{"formula": "FrCoFeO4", "sg": "F-43m, No. 216", "xc": "r2SCAN+U", "mean atomic volume [Å3/atom]": 21}
{"formula": "CsK3F4", "sg": "I4132", "xc": "HSE06 with spin-orbit coupling", "computed energy gap [eV]": 7.6}
{"formula": "Ba(BF4)2", "sg": "P422", "xc": "r²SCAN", "ρ_calc [g/cm3]": 3.12, "energy above the lowest-energy combination of other phases [meV atom⁻¹]": 75, "atomisation energy per atom [eV/atom]": 5.38}
{"formula": "tau-Ta2Co21B6", "xc": "r²SCAN", "remark": "the crystal is unstable", "energy released in the reaction with solid sulfur [eV per S atom]": 1.32}